First-principles data

ZrNb2ReS8 in P3m1 / HSE06+D3(BJ) / volume: 18.6 Å³ per atom
Li5PS in P4/mmm / SevenNet-l3i5 (machine-learned potential) / volume: 14.3 Å³ per atom
lanthanum zirconium scandium germanide (La2ZrScGe2) in Immm, at 8 GPa / HSE06 / volume: 23.3 Å³ per atom
gallium vanadium oxide (GaVO4) in Cmcm / PET-OMAD-S (machine-learned potential) / volume: 11.5 Å³ per atom